{"formula": "gas-phase reaction ZnH(hmds) → ZnH + hmds", "case": "hmds: bis(trimethylsilyl)amido", "xc": "a collision-limit estimate on PBE0-D3(BJ)", "remark": "not checked against measurements", "log10 of an upper bound on the high-pressure rate constant in s⁻¹ (200 °C)": -22.7, "log10 of an upper bound on the high-pressure rate constant in s⁻¹ (300 °C)": -15.5, "log10 of an upper bound on the high-pressure rate constant in s⁻¹ (400 °C)": -10.4}
{"formula": "β-Si3N4(0001) slab capped with 6.0 NH2/nm² and 6.0 NH/nm²", "case": "etch step (*N)2(*NH)SiF + NH3(g) → (*N)2SiF(NH2)···*NH2 (NH3 adding across the Si-N back bond (to *NH)), 1.50 nm² cell", "xc": "HSE06-D3(BJ)//r2SCAN+rVV10 with a ωB97M-V cluster correction", "remark": "r2SCAN+rVV10 missed its lab check on barriers; a higher saddle may lie on the way", "activation barrier (from the adsorbed state) [eV]": 2.42, "transition-state energy (relative to the separated reactants) [eV]": 2.10, "reverse barrier [eV]": 0.73}
{"formula": "amorphous In2O3", "case": "O atom (bonded to 4 In; 3.74 Å from the defect) at an O vacancy (charge +2; the missing O was bonded to 4 In; nearest metals In at 2.0 Å, In at 2.4 Å, In at 2.5 Å, In at 2.7 Å and In at 3.2 Å)", "xc": "r2SCAN", "remark": "not checked against measurements; a learned potential made the glass; includes a lasting rearrangement of the glass; without the cell's charged background, about 0.2 eV higher per unit of positive charge; with the core hole its sign may differ", "initial-state O 1s binding-energy shift (relative to its element's mean in the defect-free film) [eV]": 0.13, "initial-state O 1s binding-energy shift (relative to the same atom without the defect) [eV]": 0.27}
{"formula": "a-Al2O3 on a-InGa3Zn2O8", "case": "mean line of the regular Ga atoms inside the amorphous InGa3Zn2O8 in a stack", "xc": "PBEsol ΔSCF on HSE06 geometries", "remark": "one small model of the interface", "difference of the Ga 2p binding energy from that of gaseous GaCl3 (the solid's counted from the valence band maximum of amorphous InGa3Zn2O8, and the gas's from the vacuum level) [eV]": -10.00}
{"formula": "organosilicate glass (SiCOH) with two methyl groups to three Si (modelled as Si27C18O45H54)", "case": "reaction Si-CH3 + HF → Si-F + CH4 of one molecule with one Si-CH3 bond, at one 1.83 Å bond picked as typical, with the attacked Si bonded to 3 O and 1 C, and the leaving C to 3 H and 1 Si at angles of 110°, 110° and 113° to the bond, with the molecule beside it, before it reacts", "xc": "r2SCAN+rVV10", "remark": "the glass is a bond-switching model", "Bader charge of the attacked Si [e]": 3.16, "Bader charge of the leaving C [e]": -0.77, "Bader charge of the molecule's F [e]": -0.82, "Bader charge of the transferred H [e]": 0.77}
{"formula": "substitutional Ti at a site 3.6 Å below the Cu(100) surface", "xc": "BEEF-vdW on rescaled rev-vdW-DF2 geometries", "remark": "the same calculation in rev-vdW-DF2 missed its lab check on pure metals", "substitution energy (Ti taken from solid Ti, Cu returned to solid Cu) [eV]": 0.23, "segregation energy (from the like site 5.4 Å deep, negative if this site is favored) [eV]": 0.07}
{"formula": "Rh adatom on free-standing 1L 1H-MoSe2 with one top-face Se atom exchanged for O", "case": "at the transition state for passing through", "xc": "r2SCAN+rVV10", "height above the sheet's mid-plane [Å]": 1.02, "Bader charge of Rh [e]": 0.15, "Hirshfeld moment of Rh [μB]": 0.17, "net spin moment [μB]": 1, "shortest Rh-O distance [Å]": 2.02, "shortest Rh-Se distance [Å]": 2.36}
{"formula": "rutile GeO2", "sg": "P42/mnm, #136", "case": "point defect Zr_{Ge}, with the pure elements as reservoirs", "xc": "HSE06", "remark": "a hybrid suits this metal reservoir poorly; not checked against measurements", "formation energy with Fermi level in mid gap [eV]": -4.33, "most stable charge with Fermi level in mid gap [e]": 0.00, "formation energy with Fermi level at valence band top (charge 0) [eV]": -4.33}
{"formula": "bare AlN (10-10) substrate", "case": "N atom (in C4H12NSi; bonded to 2 C and Si, and to Al of the surface) of reacted SiMe2(NMe2)2 (split into C4H12NSi (on Al and N) and C2H6N (on Al)), coverage 1.08 per nm²", "xc": "r2SCAN on r2SCAN+rVV10 geometries", "remark": "other products may be lower", "Bader charge of N (ground state) [e]": -1.55, "Bader charge of N (with the core hole, counting its charge) [e]": -1.36, "adsorbate's gain of Bader electrons with the core hole (which overstates the charge transfer)": 0.17}
{"formula": "the reaction SiH2N(CH3)2* → SiHN(CH3)2* + H* on Si-terminated MnP-type RhSi(011) (axes b < a < c)", "xc": "harmonic transition-state theory on rev-vdW-DF2", "remark": "this method missed its lab check on barriers", "log10 of the forward rate constant in s⁻¹ (200 °C)": 8.6, "log10 of the forward rate constant in s⁻¹ (300 °C)": 9.4, "log10 of the forward rate constant in s⁻¹ (400 °C)": 10.0, "log10 of the backward rate constant in s⁻¹ (300 °C, per site at unit coverages)": 9.7}
{"formula": "amorphous phase of InGaZnO4 (270 K/ps quench)", "case": "In atom (bonded to 4 O; to 5 O without the defect; 2.51 Å from the defect) at an O vacancy (charge 0; the missing O was bonded to 1 In, 2 Ga and 1 Zn; nearest metals Ga at 1.5 Å, Zn at 1.7 Å, Ga at 2.4 Å, In at 2.5 Å and In at 3.5 Å)", "xc": "r2SCAN", "remark": "such values missed their lab check, which had only other elements; a learned potential made the glass", "quadrupole coupling C_Q of ¹¹⁵In [MHz]": 175, "field-gradient asymmetry η": 0.75}
{"formula": "loss of the N(CH3)2 ligand from Mo(N(CH3)2)* to the Mo(321) surface, leaving Mo*", "xc": "harmonic transition-state theory on rev-vdW-DF2", "remark": "this method missed its lab check on barriers", "log10 of the forward rate constant in s⁻¹ (200 °C)": 9.1, "log10 of the forward rate constant in s⁻¹ (300 °C)": 9.7, "log10 of the forward rate constant in s⁻¹ (400 °C)": 10.2, "log10 of the backward rate constant in s⁻¹ (300 °C, per site at unit coverages)": 6.5}
{"formula": "gas-phase reaction CH2C(OH)CHCO → CH2C(CH)OH + CO", "xc": "r2SCAN+rVV10//PBE0-D3(BJ)", "remark": "not checked against measurements; a species has a lower, rearranged form", "reaction enthalpy at 298 K [kJ/mol]": 293.7}
{"formula": "clean, distorted cubic TaN(100) surface", "case": "intact adsorbed NH2, coverage 0.65 per nm²", "xc": "r2SCAN on r2SCAN+rVV10 geometries", "remark": "the thin slab distorts; the surface is metastable, as it has a lower form", "work function with the adsorbate [eV]": 3.15}
{"formula": "gaseous SiMe3(NiPr2)", "case": "name: (diisopropylamino)trimethylsilane", "xc": "ωB97M-V//ωB97X-D3(BJ)", "N 2p share of the orbital emptied by vertical ionization [%]": 70, "C 2p share of the orbital emptied by vertical ionization [%]": 21, "C 2s share of the orbital emptied by vertical ionization [%]": 4, "root-mean-square radius of the orbital emptied by vertical ionization [Å]": 1.7}
{"formula": "the gas-phase dissociative ionization e⁻ + TiCl(NH3) → Ti(NH3) + Cl⁺ + 2 e⁻", "xc": "CCSD(T)//ωB97X-D3(BJ)", "remark": "not checked against measurements; a ground state's spin is unsure", "thermochemical threshold energy at 0 K [eV]": 17.58}
{"formula": "wurtzite-structure GaN alloyed with Sc at 50% cation-site occupancy, Sc atoms filling entire columns along c", "case": "stress-free, Ga24Sc24N48 cell, single domain", "xc": "r2SCAN+rVV10", "clamped-ion piezoelectric constant e33 [C/m²]": -0.78, "internal-strain part of the piezoelectric constant e33 [C/m²]": 3.14, "clamped-ion elastic constant C33 [GPa]": 315}
{"formula": "CHCHCHCHCHCHCCH* → CHCHCHCHCCH* + C2H2* on Al-terminated θ-CuAl2(001)", "xc": "harmonic transition-state theory on optB88-vdW//rev-vdW-DF2", "remark": "the same calculation in rev-vdW-DF2 missed its lab check on barriers; the surface itself rearranges", "log10 of the forward rate constant in s⁻¹ (200 °C)": -2.1, "log10 of the forward rate constant in s⁻¹ (300 °C)": 0.7, "log10 of the forward rate constant in s⁻¹ (400 °C)": 2.7, "log10 of the backward rate constant in s⁻¹ (300 °C, per site at unit coverages)": 0.8}
{"formula": "clean Si0.25Ge0.75(001)-2×1", "case": "band of the Si-H stretch of SiH3 bonded to Si (one mode per cell) at the reacting site after the step SiH4(g) → SiH3* + H* (at the two atoms of one dimer (bare Si and bare Si)), 2.5 nm² cell", "xc": "rev-vdW-DF2", "remark": "the product may have lower forms", "harmonic wavenumber [cm-1]": 2130}
{"formula": "intermediate in the gas-phase oxidative addition of SiH4 to Mo(CO)5 to give MoH(SiH3)(CO)5", "case": "singlet, with both the old and the new bonds", "xc": "PW6B95-D3(BJ)//ωB97X-D3(BJ)", "remark": "not checked against measurements", "enthalpy at 298 K relative to the separated reactants [kJ/mol]": -73.9}
{"formula": "L12 LuAl3", "case": "(110) top surface, current along [001], single crystal with fully diffuse surfaces", "xc": "r2SCAN + a Boltzmann size-effect model", "remark": "not checked against measurements; its bulk resistivity comes from a calculation that missed its lab check", "square-wire resistivity at 295 K (5 nm wide) [μΩ cm]": 39.2, "square-wire resistivity at 295 K (10 nm wide) [μΩ cm]": 22.8, "square-wire resistivity at 295 K (20 nm wide) [μΩ cm]": 14.5}
{"formula": "P21/c HfO2 with 6.25% of the cations replaced by Gd, charge-balanced by O vacancies at 1.56% site concentration", "case": "clamped to the polar phase's (001) plane at -2% biaxial strain, in its own lowest orientation, one quasi-random Hf30Gd2O63 cell", "xc": "r2SCAN+rVV10", "mean Born effective charge of Gd [e]": 3.94, "mean Born effective charge of Hf [e]": 5.12, "mean Born effective charge of O [e]": -2.56}
{"formula": "hydrogenated amorphous silicon nitride (SiN:H) with 20% H (modelled as Si44N62H26)", "case": "reaction Si-H + H2 → Si-H + H2 of one molecule with one Si-H bond, mean over 3 typical bonds", "xc": "rev-vdW-DF2 on r2SCAN+rVV10 geometries", "remark": "barely checked against measurements; the glass is a bond-switching model; probably about 0.2 eV too low, to judge by coupled cluster on molecules; at some sites a higher saddle may lie on the way", "transition-state energy (relative to the free gas and the empty glass) [eV]": 2.58, "activation barrier (from the molecule's lowest state beside the bond) [eV]": 2.40}
{"formula": "4H-SiC", "sg": "P63mc", "case": "Zr on Si's site, on the 2a site with 4 C neighbours at a mean 1.88 Å", "xc": "r2SCAN", "Bader charge of the Zr atom (defect charge 0) [e]": 2.05}
{"formula": "individual W ad-atom on W(110) whose topmost layer has one in four atoms replaced by Sn", "xc": "transition-state theory on PBEsol with r2SCAN+rVV10's prefactor", "remark": "not checked against measurements; the added element's arrangement is assumed; the prefactor is assumed, and may be tenfold off", "rate per path of exchange with a surface atom (25 °C) [s⁻¹]": 8.3e-24, "rate per path of exchange with a surface atom (100 °C) [s⁻¹]": 1.1e-16, "rate per path of exchange with a surface atom (250 °C) [s⁻¹]": 1.4e-08, "rate per path of exchange with a surface atom (400 °C) [s⁻¹]": 0.00045}
{"formula": "RuZrSi", "sg": "P-62m, #189", "case": "r2SCAN structure", "xc": "r2SCAN", "ballistic conductance per area (across the (0001) plane) [×10¹⁵ S/m²]": 0.807, "ballistic conductance per area (across the (10-10) plane) [×10¹⁵ S/m²]": 0.225, "ballistic conductance per area (across the (11-20) plane) [×10¹⁵ S/m²]": 0.223, "ballistic conductance per area (across the (10-11) plane) [×10¹⁵ S/m²]": 0.711}
{"formula": "C-type Sc2O3", "case": "point defect Cr_{Sc}, on the 8a site with 6 O neighbours at a mean 2.12 Å", "xc": "DD-RSH-CAM", "remark": "this method missed its lab check", "highest stable charge [e]": 3, "lowest stable charge [e]": -1}
{"formula": "gas-phase ion-pair formation e⁻ + Mo(O)Et → MoEt⁺ (rearranged) + O⁻ + e⁻", "xc": "B2GP-PLYP-D3(BJ)//ωB97X-D3(BJ)", "remark": "not checked against measurements", "thermochemical threshold energy at 0 K [eV]": 11.49}
{"formula": "cyclo[C(C(C)(CH3))CHCHC(CO)CHCH] adsorbed on Ru(10-11)", "xc": "rev-vdW-DF2", "shortest bond from adsorbate C to surface Ru [Å]": 2.02, "shortest bond from adsorbate O to surface Ru [Å]": 2.10, "longest C-C bond length within the adsorbate [Å]": 1.51, "C-O bond length within the adsorbate [Å]": 1.37}
{"formula": "AlSb", "case": "point defect Mg_{Al}, charge -1, no free-carrier scattering", "xc": "r2SCAN + T-matrix and Boltzmann transport", "remark": "this method missed its lab check on dopants that give free carriers; the defect's scattering is probably a little low", "threshold defect concentration (lowering the lattice thermal conductivity at 300 K by 10%) [cm⁻³]": 9.8e+18, "threshold defect concentration (lowering the lattice thermal conductivity at 300 K by 50%) [cm⁻³]": 1.4e+20}
{"formula": "third transition state in the aqueous cleavage of the Hf-O bond of Hf(OH)3-OTi(OH)3 (a cluster model of doped or mixed HfO2) by HF", "case": "3 further explicit waters, etchant at 1 mol/L, a path on which the metal first binds the new group; at this point: Hf-O breaks", "xc": "ωB97M-V/SMD//B3LYP-D4", "Hf-O Wiberg bond order (bond to the leaving group)": 0.05, "intrinsic atomic orbital charge on the central Hf [e]": 1.84, "intrinsic atomic orbital charge on the leaving O [e]": -0.77}
{"formula": "In-Ga-Zn oxide (amorphous, 5:1:3 metal atomic ratio)", "case": "In atom (bonded to 5 O at 2.04 to 2.20 Å), defect-free, quenched sample 4", "xc": "LAK on r2SCAN geometries", "remark": "such values missed their lab check, which had only other elements; a learned potential made the glass", "quadrupole coupling C_Q of ¹¹⁵In [MHz]": 408}